Computed values

When trigonal In3Al2BP6 in P3m1 is calculated with optPBE-vdW, the calculated bandgap is 0.00 eV. When orthorhombic zirconium aluminum chromium oxide Zr6AlCrO2 in Amm2 (at 8 GPa) is calculated with SCAN+rVV10, the density of states N(E) averaged over approximately EF ± 0.2 eV is 0.656 states/eV per atom. When trigonal K2PbMnV2O8 in P-3m1 is calculated with GGA-PBEsol, the calculated bandgap is 1.34 eV. We ran HSE on vanadium dioxide(R) (+2.4% uniaxial strain along [110]) and found that its magnetic moment per atom is 0.33 Bohr magnetons per atom. We ran HSE06+D3 on ScBi3Sb2Te9 in P3m1 and found that its unit-cell edge length a is 4.296 Å, its c lattice constant is 30.98 Å, its crystallographic density Dx is 6.919 g/cm³, its average distance from each atom to its closest neighbor is 3.016 Å, its shortest Te–X distance (X in the first shell) is 2.869 Å and its largest Te–ligand distance in the first coordination shell is 3.284 Å. When trigonal scandium titanium tin nitride Sc3TiSn2N2 in P3m1 is calculated with SevenNet-l3i5 (machine-learned potential), the formation energy is -1.28 eV/atom. When rhombohedral copper selenide Cu3Se2 in R32 (+3.6% biaxial strain in the (0001) plane) is calculated with SCAN, the calculated bandgap is 0.00 eV. We ran r²SCAN on tetragonal oxygen in P42/mnm (at 1.5 GPa) and found that its magnetic moment per atom is 1.00 Bohr magnetons per atom. We ran r2SCAN+D3(BJ)-ATM on hexagonal titanium monotelluride in P-6m2 and found that its formation energy is -0.75 eV/atom. When Hf2V3Rh in R-3m is calculated with GGA-PBEsol, the cell volume per atom is 15.7 A^3/atom. We ran GGA-PBEsol on trigonal Hf-Co-Cu-Al compound Hf2CoCu3Al2 in P3m1 and found that its bulk modulus B is 152 GPa. When tetragonal AgAlGeS4 in I-4 (+2% uniaxial strain along [001]) is calculated with GGA-PBEsol, the harmonic average of the effective mass of holes over crystal directions is 1.316 m_e, the median optical excitation energy is 5.460 eV, the energy difference ΔE with respect to the unstrained lattice is 0.693 meV per atom and the uniaxial stress (+ tensile, − compressive) is 0.533 GPa. We ran evGW0@r2SCAN on rhombohedral GaAl6P4As3 in R3m and found that its calculated lowest direct band-gap energy E_dir is 2.894 eV. When tetragonal Mg-Au-Zn compound MgAu5Zn2 in I4/mmm (on the lattice of MgAu5Ag2) is calculated with vdW-DF3-opt2, the density of states N(E) averaged over approximately EF ± 0.2 eV is 0.299 states/eV per atom. When TaRuCu3Pt in R3m is calculated with BLYP, the calculated bandgap is 0.00 eV. When orthorhombic ordered Ba0.5Sr0.5ZrO3 in Imm2 is calculated with r²SCAN, the cell volume per atom is 14.4 A^3/atom. When monoclinic Hf-Co-Ni compound Hf2Co3Ni4 in C2/m is calculated with OFR2, the magnetic moment per atom is 0.39 Bohr magnetons per atom. When monoclinic SiIBr2 in C2/m is calculated with MACE-MPA-0+D3(BJ) (machine-learned potential), the formation energy is -0.93 eV/atom. When CaIrSn2 in Cmcm is calculated with PET-OMat-S (machine-learned potential), the cell volume per atom is 22.9 A^3/atom. When rhombohedral gold aluminum selenide AuAlSe2 in R-3m is calculated with MS2 (remark: doubtful), the electron band mass is 0.17 m_e. When CrTiBr5 in Immm is calculated with r²SCAN, the formation energy is -1.16 eV/atom. We ran rev-vdW-DF2 on rhombohedral Sc2GeCl2 in R-3m (on the lattice of Y2GeCl2) and found that its harmonic average of the effective mass of holes over crystal directions is 0.542 m_e. We ran rSCAN on tetragonal manganese palladium nitride MnPdN2 in I-42d and found that its calculated bandgap is 0.00 eV. When Zr4C2PSe in P-6m2 (on the lattice of Ti4C2PSe) is calculated with r²SCAN, the bulk modulus B is 383 GPa.